First-principles data

a single-atom K adsorbate on free-standing penta-PdSe2 monolayer was studied in dielectric-dependent range-separated hybrid r²SCAN (remark: such values missed their lab check), where its transition level ε(0/+) measured from the VBM equals 1.65 eV, its transition level ε(0/+) measured down from the CBM equals 1.15 eV, its vacuum-aligned ε(+1/0) equals -4.65 eV, its transition level ε(−/0) measured from the VBM equals 2.45 eV, its transition level ε(−/0) measured down from the CBM equals 0.35 eV and its vacuum-aligned ε(0/-1) equals -3.85 eV.

Within DD-RSH-CAM, Bi on S's site in zinc-blende CdS (F-43m) (remark: spin-orbit coupling matters here, and is left out; an unsure finite-size correction; this method missed its lab check) is found to have a transition level ε(3+/5+) measured from the VBM of 0.42 eV and a transition level ε(3+/5+) measured down from the CBM of 2.26 eV.

Within HSE06, the gallium–lithium complex (GaMg–LiMg) in periclase (magnesium oxide) (global-minimum configuration found for each charge state) (remark: not checked against measurements) is found to have a transition level ε(0/+) measured from the VBM of 0.04 eV, a d(ET − EV)/dp, +1/0 level of -9 meV/GPa and a pressure derivative of the (+1/0) level depth below the conduction-band minimum of 73 meV/GPa.

The beryllium–scandium complex (BeSi–ScSi) in 4H-silicon carbide (#186) (global-minimum configuration found for each charge state) was studied in HSEsol (remark: not checked against measurements), where its transition level ε(−/0) measured from the VBM equals 0.41 eV, its d(ET − EV)/dp, 0/-1 level equals -20 meV/GPa and its pressure derivative of the (0/-1) level depth below the conduction-band minimum equals 22 meV/GPa.

The zirconium–vacancy complex (ZrGa–VGa) in monoclinic gallium oxide (4-fold O-coordinated Ga site (mean distance 1.84 Å) and 4-fold O-coordinated Ga site (mean distance 1.84 Å), total magnetic moment 2 μB for q = 0 and 1 μB for q = -1) was studied in HSE06 (remark: it has rearranged away from the named sites; one charge is never the lowest (negative U)), where its transition level ε(−/0) measured from the VBM equals 1.89 eV and its transition level ε(−/0) measured down from the CBM equals 2.32 eV.

Within DD-RSH-CAM, a tin atom occupying a magnesium lattice site (SnMg) in tetragonal MgZnSe2 (magnesium zinc selenide) (#115) (ordered alloy) is found to have a transition level ε(+/2+) measured from the VBM of 2.00 eV, a transition level ε(+/2+) measured down from the CBM of 1.75 eV, a transition level ε(0/+) measured from the VBM of 2.28 eV and a transition level ε(0/+) measured down from the CBM of 1.47 eV.

Within r²SCAN+rVV10 on r²SCAN geometries, Cr interstitial in hydrogenated amorphous silicon carbonitride (a-SiCN:H, 39 at.% H) (energetically preferred site of each cell, arithmetic mean over cells) (remark: not checked against measurements; the glass is a bond-switching model) is found to have a transition level ε(+/2+) measured from the VBM of 0.98 eV and a transition level ε(0/+) measured from the VBM of 1.40 eV.

Within HSE06, a vanadium atom occupying a magnesium lattice site in cubic Mg3CdTe4 (magnesium cadmium telluride) (#215) (ordered alloy) (remark: spin-orbit coupling matters here, and is left out; less sure for a partly filled d or f shell; the host's gap may be too narrow; this method missed its lab check) is found to have a transition level ε(0/+) measured from the VBM of 0.96 eV and a transition level ε(0/+) measured down from the CBM of 1.79 eV.

The beryllium–phosphorus complex (BeIn–PIn) in zincblende indium phosphide (#216) (global-minimum configuration found for each charge state) was studied in HSE06, where its transition level ε(0/+) measured from the VBM equals 1.14 eV, its d(ET − EV)/dp, +1/0 level equals 16 meV/GPa and its pressure derivative of the (+1/0) level depth below the conduction-band minimum equals 73 meV/GPa.

Within G₀W₀@r²SCAN + r²SCAN relaxation energies, a platinum atom occupying a tantalum lattice site (PtTa) in ferroelectric lithium tantalate (remark: spin-orbit coupling matters here, and is left out; less sure for a partly filled d or f shell; the host's gap is unsure; not converged with the cell's size; not checked against measurements) is found to have a transition level ε(−/0) measured from the VBM of 1.65 eV, a transition level ε(2−/−) measured from the VBM of 4.42 eV and a transition level ε(3−/2−) measured from the VBM of 4.77 eV.

tin interstitial in amorphous La2O3 (energetically preferred site of each cell, arithmetic mean over cells) was studied in PBEsol on r²SCAN geometries (remark: not checked against measurements; a learned potential made the glass; this method may prefer other sites), where its transition level ε(2+/4+) measured from the VBM equals 1.08 eV and its transition level ε(0/2+) measured from the VBM equals 2.64 eV.

Interstitial phosphorus (P_i) in inverse spinel zinc orthostannate (#91) was studied in DD-RSH-CAM (remark: a lower state may be missing; an unsure finite-size correction; the host's gap may be too wide; this method missed its lab check), where its transition level ε(3+/5+) measured from the VBM equals 3.21 eV and its transition level ε(3+/5+) measured down from the CBM equals 1.57 eV.

Within HISS, S on O's site in HfZrO4 (Pc) (on the O site with 2 Hf + 1 Zr neighbours at a mean 2.11 Å, net spin 0 μB at charge +4 and 1 μB at charge +3, in a metastable form at charge +4) (remark: it has rearranged away from the named sites; one charge is never the lowest (negative U); this method missed its lab check) is found to have a transition level ε(3+/4+) measured from the VBM of 2.50 eV and a transition level ε(3+/4+) measured down from the CBM of 4.00 eV.

A platinum atom occupying an aluminum lattice site (PtAl) in wurtzite aluminum nitride (#186) (μ_tot(q = +2) = 1 μB, μ_tot(q = +1) = 2 μB) was studied in HSE06, where its transition level ε(+/2+) measured from the VBM equals 0.67 eV and its transition level ε(+/2+) measured down from the CBM equals 4.93 eV.

Within r2SCAN, Si on Ga's site next to a vacancy of Ga in zinc-blende GaAs (F-43m) (in its lowest form at each charge) is found to have a transition level ε(2−/−) measured from the VBM of 0.36 eV, a d(ET − EV)/dp, -1/-2 level of -1 meV/GPa and a pressure derivative of the (-1/-2) level depth below the conduction-band minimum of 111 meV/GPa.

Within PBEsol on r²SCAN geometries, an extra Sn atom in phosphosilicate glass with one P to eight Si (energetically preferred site of each cell, arithmetic mean over cells) (remark: not checked against measurements; the glass is a bond-switching model; charge or spin leaves the guest in some cells; inside a band) is found to have a transition level ε(2+/3+) measured from the VBM of -1.51 eV.

A niobium atom occupying a carbon lattice site (NbC) in orthorhombic silicon carbodiimide nitride (#41) was studied in HSE06 (remark: less sure for a partly filled d or f shell; the host's gap may be too narrow; this method missed its lab check), where its transition level ε(+/2+) measured from the VBM equals 0.39 eV, its transition level ε(+/2+) measured down from the CBM equals 5.40 eV, its transition level ε(−/+) measured from the VBM equals 3.29 eV and its transition level ε(−/+) measured down from the CBM equals 2.49 eV.

ruthenium interstitial in amorphous MgAl2O4 (energetically preferred site of each cell, arithmetic mean over cells) was studied in r²SCAN+rVV10 on r²SCAN geometries (remark: not checked against measurements; a learned potential made the glass), where its transition level ε(3+/4+) measured from the VBM equals 0.22 eV, its transition level ε(2+/3+) measured from the VBM equals 1.20 eV, its transition level ε(+/2+) measured from the VBM equals 2.05 eV, its transition level ε(0/+) measured from the VBM equals 2.43 eV and its transition level ε(−/0) measured from the VBM equals 3.62 eV.

A lead atom occupying a zinc lattice site (PbZn) in zincblende zinc sulfide was studied in HSE06 (remark: spin-orbit coupling matters here, and is left out; the host's gap may be too narrow), where its transition level ε(+/2+) measured from the VBM equals 0.65 eV, its transition level ε(+/2+) measured down from the CBM equals 2.73 eV, its transition level ε(0/+) measured from the VBM equals 1.20 eV and its transition level ε(0/+) measured down from the CBM equals 2.18 eV.

Within DD-RSH-CAM, a nitrogen atom occupying an oxygen lattice site (NO) in trigonal yttrium oxyfluoride (remark: the host's gap may be too wide; this method missed its lab check) is found to have a transition level ε(2+/4+) measured from the VBM of 3.09 eV, a transition level ε(2+/4+) measured down from the CBM of 5.44 eV, a transition level ε(−/0) measured from the VBM of 3.90 eV and a transition level ε(−/0) measured down from the CBM of 4.63 eV.

The zinc–vacancy complex (ZnGa–VGa) in monoclinic IGZO (#10) (ordered cations, spin moment of 0 μB in the -2 charge state and 1 μB in the -3 charge state, with the -2 state in a metastable geometry) was studied in HSE06 (remark: one charge is never the lowest (negative U); may be a broken-symmetry spin state; the pair isn't bound at some charges), where its transition level ε(3−/2−) measured from the VBM equals 1.51 eV and its transition level ε(3−/2−) measured down from the CBM equals 1.51 eV.

vanadium on Mo's site beside O on Se's site in free-standing monolayer 2H-MoSe2 was studied in r²SCAN+rVV10 + SOC (remark: such values missed their lab check), where its transition level ε(0/+) measured from the VBM equals -0.34 eV, its transition level ε(0/+) measured down from the CBM equals 1.80 eV, its vacuum-aligned ε(+1/0) equals -5.82 eV, its transition level ε(−/0) measured from the VBM equals 0.52 eV, its transition level ε(−/0) measured down from the CBM equals 0.95 eV and its vacuum-aligned ε(0/-1) equals -4.96 eV.

Within DD-r²SCAN, the carbon–gallium complex (CO–GaSi) in α-quartz silica (#154) (global-minimum configuration found for each charge state) (remark: the pair may not be bound; not checked against measurements) is found to have a transition level ε(2−/−) measured from the VBM of 8.00 eV.

A tellurium atom occupying a phosphorus lattice site (TeP) in cubic GaAl3P4 (gallium aluminum phosphide) (#215) (ordered alloy) was studied in DD-RSH-CAM + a hydrogenic model with r²SCAN's band mass (remark: this method missed its lab check), where its transition level ε(0/+) measured from the VBM equals 2.31 eV and its transition level ε(0/+) measured down from the CBM equals 0.15 eV.